First-principles data

We ran HSE on rutile MgF$_2$ (P4$_2$/mnm) and found that its computed energy band gap is 9.47 eV. In the lab, it shows an optical gap of 11.8 eV (single crystal, approximate one-photon absorption edge).